{"formula": "amorphous InGaZnO4", "case": "O atom (bonded to 1 In and 2 Ga; 2.91 Å from the defect) at an O vacancy (charge +2; the missing O was bonded to 2 In and 1 Ga; nearest metals In at 2.3 Å, Ga at 2.9 Å, In at 3.0 Å, Ga at 3.7 Å and Ga at 3.8 Å)", "xc": "HSE06 on r²SCAN geometries", "remark": "such values missed their lab check; a learned potential made the glass", "¹⁷O QCC (C_Q) [MHz]": 6.21}
{"formula": "a-InGaZnO (In:Ga:Zn = 1:1:2)", "case": "O atom (bonded to 1 Ga and 3 Zn; 2.99 Å from the defect) at an O vacancy holding one H (charge +1; as H on metal; the missing O was bonded to 1 In, 1 Ga and 2 Zn; nearest metals Zn at 2.0 Å, Zn at 2.0 Å, In at 2.2 Å, Ga at 2.5 Å and Zn at 3.4 Å)", "xc": "r2SCAN meta-GGA", "remark": "such values missed their lab check; a learned potential made the glass", "¹⁷O QCC (C_Q) [MHz]": 3.27, "quadrupole asymmetry parameter η": 0.73}
{"formula": "a-InGaZnO (In:Ga:Zn = 4:1:1)", "case": "O atom (bonded to 3 In and 1 Ga at 2.00 to 2.21 Å), pristine, quenched model 3", "xc": "r²SCAN with semicore states", "remark": "such values missed their lab check; a learned potential made the glass", "¹⁷O QCC (C_Q) [MHz]": 2.59}
{"formula": "a-InGaZnO (In:Ga:Zn = 5:1:6)", "case": "O atom (bonded to 1 In and 3 Zn; 3.71 Å from the defect) at an O vacancy (charge 0; the missing O was bonded to 3 In; nearest metals In at 1.3 Å, In at 2.2 Å, In at 3.0 Å, Zn at 3.3 Å and In at 3.3 Å)", "xc": "HSE06 on r²SCAN geometries", "remark": "such values missed their lab check; a learned potential made the glass; includes a lasting rearrangement of the glass", "¹⁷O QCC (C_Q) [MHz]": -1.34}
{"formula": "a-InGaZnO (In:Ga:Zn = 2:1:1)", "case": "O atom (bonded to 1 Ga and 3 Zn; 3.51 Å from the defect) at an O vacancy holding one H (charge +1; as H on metal; the missing O was bonded to 1 In, 1 Ga and 1 Zn; nearest metals Zn at 1.7 Å, In at 2.1 Å, Ga at 2.5 Å, Ga at 3.0 Å and Zn at 3.6 Å)", "xc": "r2SCAN meta-GGA", "remark": "such values missed their lab check; a learned potential made the glass; includes a lasting rearrangement of the glass", "¹⁷O QCC (C_Q) [MHz]": 3.01, "quadrupole asymmetry parameter η": 0.64}
{"formula": "a-InGaZnO (In:Ga:Zn = 2:1:3)", "case": "O atom (bonded to 1 In and 2 Zn; 3.30 Å from the defect) at an O vacancy holding one H (charge +1; as H on metal; the missing O was bonded to 1 In, 2 Ga and 1 Zn; nearest metals Ga at 1.8 Å, Zn at 2.0 Å, Ga at 2.3 Å, In at 2.6 Å and In at 3.3 Å)", "xc": "LAK on r²SCAN geometries", "remark": "such values missed their lab check; a learned potential made the glass", "¹⁷O QCC (C_Q) [MHz]": 5.09}
{"formula": "a-InGaZnO (In:Ga:Zn = 3:1:1)", "case": "O atom (bonded to 3 In; 3.69 Å from the defect) at an O vacancy (charge +2; the missing O was bonded to 4 In; nearest metals In at 2.4 Å, Ga at 2.4 Å, In at 2.6 Å, In at 2.7 Å and In at 2.7 Å)", "xc": "HSE06 on r²SCAN geometries", "remark": "such values missed their lab check; a learned potential made the glass; the structure isn't a minimum in HSE06", "¹⁷O QCC (C_Q) [MHz]": 5.91}
{"formula": "amorphous In-Ga-Zn oxide (In:Ga:Zn = 2:2:1)", "case": "O atom (bonded to 2 In and 1 Ga; 3.60 Å from the defect) at interstitial H (charge -1; as a hydroxyl; nearest metals Ga at 2.3 Å, In at 2.6 Å, In at 2.7 Å, Ga at 2.7 Å and In at 2.9 Å)", "xc": "HSE06 on r²SCAN geometries", "remark": "such values missed their lab check; a learned potential made the glass; the structure isn't a minimum in HSE06; metals trap two of the electrons, and in HSE06 such forms are almost never as stable as charge +1; the sign means little, as η is near 1", "¹⁷O QCC (C_Q) [MHz]": 2.97}
{"formula": "a-InGaZnO (In:Ga:Zn = 3:2:1)", "case": "O atom (bonded to 2 In, 1 Ga and 1 Zn; 2.64 Å from the defect) at interstitial H (charge +1; as a hydroxyl; nearest metals In at 2.4 Å, In at 2.6 Å, Ga at 2.6 Å, Ga at 2.6 Å and Zn at 2.7 Å)", "xc": "LAK on r²SCAN geometries", "remark": "such values missed their lab check; a learned potential made the glass", "¹⁷O QCC (C_Q) [MHz]": -2.91}
{"formula": "a-InGaZnO (In:Ga:Zn = 4:2:3)", "case": "O atom (bonded to 3 In; 2.06 Å from the defect) at interstitial H (charge +1; as a hydroxyl; nearest metals Zn at 2.4 Å, In at 2.5 Å, Zn at 2.5 Å, In at 2.6 Å and In at 2.6 Å)", "xc": "HSE06 on r²SCAN geometries", "remark": "such values missed their lab check; a learned potential made the glass", "¹⁷O QCC (C_Q) [MHz]": 5.70}
{"formula": "non-crystalline In-Zn oxide of metal composition In:Zn = 1:3", "case": "O atom (bonded to 1 In and 3 Zn; 3.03 Å from the defect) at an O vacancy (charge 0; the missing O was bonded to 2 In and 2 Zn; nearest metals Zn at 1.6 Å, Zn at 1.8 Å, In at 1.9 Å, In at 2.8 Å and Zn at 2.9 Å)", "xc": "LAK on r²SCAN geometries", "remark": "such values missed their lab check; a learned potential made the glass", "¹⁷O QCC (C_Q) [MHz]": -2.58}
{"formula": "amorphous In-Ga-Zn oxide (In:Ga:Zn = 1:4:1)", "case": "O atom (bonded to 2 Ga and 1 Zn; 3.63 Å from the defect) at an O vacancy holding two H (charge +2; as one H on metal and a hydroxyl; the missing O was bonded to 1 In and 2 Ga; nearest metals Ga at 1.6 Å, Ga at 2.0 Å, In at 2.6 Å, Ga at 3.2 Å and Ga at 3.3 Å)", "xc": "r2SCAN meta-GGA", "remark": "such values missed their lab check; a learned potential made the glass", "¹⁷O QCC (C_Q) [MHz]": 5.24, "quadrupole asymmetry parameter η": 0.23}
{"formula": "a-InGaZnO (In:Ga:Zn = 1:3:2)", "case": "O atom (bonded to 3 Ga at 1.83 to 2.04 Å), pristine, quenched model 3", "xc": "HSE06 on r²SCAN geometries", "remark": "such values missed their lab check; a learned potential made the glass", "¹⁷O QCC (C_Q) [MHz]": 4.60}
{"formula": "non-crystalline Ga-Zn oxide of metal composition Ga:Zn = 1:1", "case": "O atom (bonded to 1 Ga and 2 Zn at 1.80 to 1.93 Å), pristine, quenched model 2", "xc": "r2SCAN meta-GGA", "remark": "such values missed their lab check; a learned potential made the glass", "¹⁷O QCC (C_Q) [MHz]": 5.35, "quadrupole asymmetry parameter η": 0.46}
{"formula": "a-InGaZnO (In:Ga:Zn = 1:2:1)", "case": "O atom (bonded to 2 In and 2 Ga; 2.37 Å from the defect) at an O vacancy holding two H (charge +2; as one H on metal and a hydroxyl; the missing O was bonded to 2 In, 1 Ga and 1 Zn; nearest metals Zn at 2.0 Å, Ga at 2.1 Å, In at 2.5 Å, In at 2.9 Å and Ga at 3.2 Å)", "xc": "r2SCAN meta-GGA", "remark": "such values missed their lab check; a learned potential made the glass", "¹⁷O QCC (C_Q) [MHz]": -3.49, "quadrupole asymmetry parameter η": 0.70}
{"formula": "non-crystalline Ga-Zn oxide of metal composition Ga:Zn = 2:1", "case": "O atom (bonded to 3 Ga and 1 Zn; 2.96 Å from the defect) at interstitial H (charge +1; as a hydroxyl; nearest metals Ga at 2.4 Å, Ga at 2.5 Å, Zn at 2.8 Å, Zn at 2.9 Å and Zn at 3.3 Å)", "xc": "LAK on r²SCAN geometries", "remark": "such values missed their lab check; a learned potential made the glass; includes a lasting rearrangement of the glass", "¹⁷O QCC (C_Q) [MHz]": 2.16}